1. Ba6Pd2I3Br in C2/m: r²SCAN+rVV10 electrons per atom (filled shells, Ba 5p) 6.0, band centre from the Fermi level (filled shells, Ba 5p) -14.69 eV, electrons per atom (filled shells, Pd 4d) 9.7, band centre from the Fermi level (filled shells, Pd 4d) -3.04 eV, electrons per atom (filled shells, I 5p) 5.7, band centre from the Fermi level (filled shells, I 5p) -5.17 eV
2. CuMoO4 in Cmcm: r²SCAN+U electrons per atom (filled shells, Cu 3d) 9.1, band centre from the valence band top (filled shells, Cu 3d) -3.19 eV, electrons per atom (filled shells, Mo 4d) 3.4, band centre from the valence band top (filled shells, Mo 4d) -3.96 eV, electrons per atom (filled shells, O 2p) 4.8, band centre from the valence band top (filled shells, O 2p) -2.62 eV
3. La2FeSi in R3m: r²SCAN+rVV10 electrons per atom (filled shells, La 5d) 2.2, band centre from the Fermi level (filled shells, La 5d) -1.61 eV, electrons per atom (filled shells, La 4f) 0.1, band centre from the Fermi level (filled shells, La 4f) -1.38 eV, electrons per atom (filled shells, Fe 3d) 6.7, band centre from the Fermi level (filled shells, Fe 3d) -2.39 eV
4. CsKCd2Cl6 in Cmcm: r²SCAN+rVV10 electrons per atom (filled shells, Cl 3p) 5.7, band centre from the valence band top (filled shells, Cl 3p) -1.23 eV
5. LaYNiCu in F-43m: DFT-r2SCAN electrons per atom (filled shells, La 5d) 2.7, band centre from the Fermi level (filled shells, La 5d) -2.08 eV, electrons per atom (filled shells, La 4f) 0.2, band centre from the Fermi level (filled shells, La 4f) -1.58 eV, electrons per atom (filled shells, Y 4d) 2.1, band centre from the Fermi level (filled shells, Y 4d) -2.11 eV
6. Li3LuSb2 in P-3m1: DFT-r2SCAN electrons per atom (filled shells, Lu 5d) 2.0, electrons per atom (filled shells, Lu 4f) 14, band centre from the valence band top (filled shells, Lu 4f) -6.16 eV, electrons per atom (filled shells, Sb 5s) 1.6, band centre from the valence band top (filled shells, Sb 5s) -9.72 eV, electrons per atom (filled shells, Sb 5p) 4.4
7. C36H24Cl4N2O8 in P-1: r²SCAN+rVV10 electrons per atom (filled shells, C 2p) 2.6, band centre from the valence band top (filled shells, C 2p) -5.22 eV, electrons per atom (filled shells, H 1s) 0.7, band centre from the valence band top (filled shells, H 1s) -6.41 eV, electrons per atom (filled shells, O 2p) 4.7, band centre from the valence band top (filled shells, O 2p) -3.48 eV
8. Ag4GaAl3 in C2/m: DFT-r2SCAN electrons per atom (filled shells, Ag 4d) 9.8, band centre from the Fermi level (filled shells, Ag 4d) -5.65 eV, electrons per atom (filled shells, Ga 4s) 1.3, band centre from the Fermi level (filled shells, Ga 4s) -6.19 eV, electrons per atom (filled shells, Ga 4p) 2.4, band centre from the Fermi level (filled shells, Ga 4p) -3.89 eV
9. Cs6SrCl8 in R-3: r²SCAN+rVV10 electrons per atom (filled shells, Cs 5p) 6.0, band centre from the valence band top (filled shells, Cs 5p) -6.09 eV, electrons per atom (filled shells, Cl 3p) 5.8, band centre from the valence band top (filled shells, Cl 3p) -0.67 eV
10. Sc2Pd5Sn in Pbam: DFT-r2SCAN electrons per atom (filled shells, Sn 5p) 3.0, band centre from the Fermi level (filled shells, Sn 5p) -3.90 eV
11. Ca2InSbN in P4/mmm: DFT-r2SCAN electrons per atom (filled shells, Sb 5p) 4.4, band centre from the Fermi level (filled shells, Sb 5p) -2.61 eV, electrons per atom (filled shells, N 2p) 4.5, band centre from the Fermi level (filled shells, N 2p) -3.06 eV
12. ZrTi2Zn9 in R-3m: DFT-r2SCAN electrons per atom (filled shells, Zr 4d) 3.7, band centre from the Fermi level (filled shells, Zr 4d) -1.87 eV, electrons per atom (filled shells, Ti 3d) 3.2, band centre from the Fermi level (filled shells, Ti 3d) -1.27 eV, electrons per atom (filled shells, Zn 3d) 10, band centre from the Fermi level (filled shells, Zn 3d) -7.71 eV
13. Pa3Hg in P4/mmm: DFT-r2SCAN electrons per atom (filled shells, Pa 6d) 3.0, band centre from the Fermi level (filled shells, Pa 6d) -1.91 eV, electrons per atom (filled shells, Pa 5f) 1.7, band centre from the Fermi level (filled shells, Pa 5f) -0.86 eV, electrons per atom (filled shells, Hg 5d) 9.7, band centre from the Fermi level (filled shells, Hg 5d) -7.99 eV
14. SrRh4As2 in P42/mnm: DFT-r2SCAN electrons per atom (filled shells, Rh 4d) 8.3, band centre from the Fermi level (filled shells, Rh 4d) -2.63 eV, electrons per atom (filled shells, As 4s) 1.6, band centre from the Fermi level (filled shells, As 4s) -12.20 eV, electrons per atom (filled shells, As 4p) 3.6, band centre from the Fermi level (filled shells, As 4p) -4.55 eV
15. TiRhCuGa in F-43m: DFT-r2SCAN electrons per atom (filled shells, Ga 4s) 1.2, band centre from the Fermi level (filled shells, Ga 4s) -7.49 eV, electrons per atom (filled shells, Ga 4p) 2.7, band centre from the Fermi level (filled shells, Ga 4p) -3.52 eV
16. Ti7Bi4 in C2/m: DFT-r2SCAN electrons per atom (filled shells, Ti 3d) 3.0, band centre from the Fermi level (filled shells, Ti 3d) -1.36 eV, electrons per atom (filled shells, Bi 6s) 1.7, band centre from the Fermi level (filled shells, Bi 6s) -11.60 eV, electrons per atom (filled shells, Bi 6p) 3.8, band centre from the Fermi level (filled shells, Bi 6p) -3.31 eV